{"formula": "AlAu", "sg": "No. 164", "case": "(4+4) SL", "xc": "WC", "V/N [Å³/atom]": 16.7}
{"formula": "CsAg2ScP2O8", "sg": "P-3m1", "xc": "r2SCAN", "average electron effective mass [mₑ]": 0.47}
{"formula": "AlCd", "sg": "P-6m2", "case": "1 + 1 superlattice", "xc": "LDA", "DOS within ~0.4 eV of EF [states/eV per atom]": 0.407}
{"formula": "Ag3Sb11", "sg": "Cm", "xc": "PBEsol", "shear sound speed (polycrystalline) [km/s]": 1.371, "Debye temperature from elastic constants [K]": 144.1}
{"formula": "AgLiCdSiS₄", "sg": "No. 82", "xc": "r2SCAN", "formation enthalpy [eV/atom]": -0.87}
{"formula": "Pt₂AgCu₃", "sg": "No. 123", "xc": "MACE-MPA-0 (machine-learned potential)", "remark": "without LO-TO splitting", "highest phonon wavenumber at q = 0 (without LO–TO splitting) [1/cm]": 200}
{"formula": "TaNbMo₂", "sg": "No. 225", "xc": "HSE06", "remark": "doubtful: it includes the strain energy of another functional's geometry", "total-energy difference E − E_P4/mmm [meV/atom]": -5.80}
{"formula": "Ta₂WMo", "sg": "No. 123", "xc": "PBEsol", "DOS within ~0.2 eV of EF [states/eV per atom]": 0.673, "average electron speed at the Fermi level [10⁵ m/s]": 6.708, "modulus of rigidity (Hill average) [GPa]": 84.47, "E_Hill [GPa]": 228.2, "C11 [GPa]": 394.1, "C12 [GPa]": 186.7}
{"formula": "Au2ZnSb", "sg": "R3m", "xc": "PBEsol", "ρ [g cm⁻³]": 11.96, "mean nearest-neighbour distance [Å]": 2.662, "cell parameter a [Å]": 3.767, "c-axis lattice parameter [Å]": 19.69, "Zn-site bond length averaged over the 6 nearest neighbours [Å]": 2.605}
{"formula": "AlBP₂", "sg": "No. 156", "xc": "mBEEF", "V/N [Å³/atom]": 15.8}
{"formula": "Mn₂AlGe", "sg": "No. 107", "case": "uniaxial strain ε = -1% along [110]", "xc": "HSEsol", "V/N [Å³/atom]": 12.8}
{"formula": "MoPtO₄", "sg": "No. 109", "case": "in the MnPtO₄ lattice", "xc": "PBEsol", "remark": "without LO-TO splitting", "highest phonon wavenumber at q = 0 (without LO–TO splitting) [1/cm]": 844}
{"formula": "Ga3AlN2P2", "sg": "Cm", "case": "+0.75% uniaxial strain along [010]", "xc": "PET-OMat-S+D3(BJ) (machine-learned potential)", "E_strain [meV/atom]": 0.509, "σ (uniaxial, tension positive) [GPa]": 1.471}
{"formula": "HgAlSbTe", "sg": "No. 160", "xc": "GW (G₀W₀@r²SCAN)", "calculated band gap Eg [eV]": 0.97}
{"formula": "SnZnTe₂", "sg": "No. 156", "xc": "LDA", "bulk modulus [GPa]": 27}
{"formula": "anatase-type TaNO", "case": "under biaxial strain of -1.5% in the (001) plane", "xc": "r2SCAN", "E_strain [meV/atom]": 7.124, "mean biaxial stress (tension positive) [GPa]": -5.545}
{"formula": "HfTaMo₂C₄", "sg": "No. 65", "xc": "HSE06", "formation enthalpy [eV/atom]": -0.35}
{"formula": "LaRu", "sg": "Pm-3m", "xc": "PBEsol", "remark": "without LO-TO splitting", "highest phonon wavenumber at q = 0 (without LO–TO splitting) [1/cm]": 102}
{"formula": "SrAl2S2Se2", "sg": "Cccm", "xc": "r²SCAN+D4", "V/N [Å³/atom]": 25.0}
{"formula": "VAg₃Au", "sg": "No. 63", "xc": "AM05", "remark": "not the ground state; doubtful: it includes the strain energy of another functional's geometry", "energy relative to the composition-weighted average of VAu₄ and VAg₄ in their I4/mmm forms [meV/atom]": 22.18}
{"formula": "NiSe", "sg": "No. 131", "xc": "PBEsol+DMFT", "calculated band gap Eg [eV]": 0.00}
{"formula": "ZrNb₂AlC₂", "sg": "No. 194", "xc": "r2SCAN", "formation enthalpy [eV/atom]": -0.78}
{"formula": "RhCuTe4", "sg": "P2/m", "case": "+1.6% uniaxial strain along [100]", "xc": "r2SCAN", "d_max from Cu to its first coordination shell [Å]": 3.117, "average Poisson strain [%]": -0.185}
{"formula": "Al5C3N", "sg": "P63mc", "case": "-2% biaxial strain in the (0001) plane", "xc": "LDA", "calculated smallest valence-to-conduction band gap at the same k-point [eV]": 1.542}
{"formula": "Ba₂AlTaO₆", "sg": "No. 123", "xc": "r2SCAN", "remark": "doubtful", "average electron effective mass [mₑ]": 0.44}
{"formula": "BiGaO₃", "sg": "No. 54", "case": "under biaxial strain of -0.75% in the (010) plane", "xc": "B1WC", "calculated smallest valence-to-conduction band gap at the same k-point [eV]": 3.136}
{"formula": "In₅N₂PAs₂", "sg": "No. 160", "xc": "PET-OMAD-S (machine-learned potential)", "remark": "without LO-TO splitting", "highest phonon wavenumber at q = 0 (without LO–TO splitting) [1/cm]": 512}
{"formula": "HfZrMn₄", "sg": "No. 216", "case": "uniaxial strain ε = +1% along [110]", "xc": "PBEsol", "DOS within ~0.2 eV of EF [states/eV per atom]": 1.077, "spin polarisation in the vicinity of the Fermi level [%]": 37.25, "max. atomic spin moment ms [μ_B]": 0.874, "E_strain [meV/atom]": 0.648, "σ (uniaxial, tension positive) [GPa]": 1.497}
{"formula": "SnSi7", "sg": "Pmm2", "case": "at 1 GPa", "xc": "HSE06", "calculated smallest valence-to-conduction band gap at the same k-point [eV]": 0.934}
{"formula": "CaZrSb", "sg": "No. 129", "xc": "PBEsol", "formation enthalpy [eV/atom]": -0.83}
{"formula": "Sc₂N", "sg": "No. 166", "xc": "PBEsol", "orientation-averaged ρλ product [10⁻¹⁶ Ω m²]": 14.55, "(ρλ)_ab [10⁻¹⁶ Ω m²]": 10.96, "ρ0 × λ (∥ c) [10⁻¹⁶ Ω m²]": 42.17, "total-energy difference E − E_P63mc [meV/atom]": 3.47, "VRH Poisson's ratio": 0.297, "speed of sound (longitudinal, polycrystalline) [km/s]": 6.763}
{"formula": "CsKAg₂ZrS₄", "sg": "No. 3", "xc": "r2SCAN", "shortest S nearest-neighbour distance [Å]": 2.421, "d_max from S to its first coordination shell [Å]": 2.604}